We ran r2SCAN on N at the Σ5 (001) twist boundary in face-centred cubic Rh (most stable interstitial site, one solute atom per 0.72 nm²) (remark: this method missed its lab check) and found that its solute binding energy relative to an interstitial site in bulk Rh, negative if bound is -0.83 eV.